According to HSE, LaCoGe2Si (I4mm) has a calculated band gap of 0.00 eV. According to BEEF-vdW, orthorhombic Cu3Ag3Sn2 (Pmm2) (1:1 superlattice) has a calculated band gap of 0.00 eV.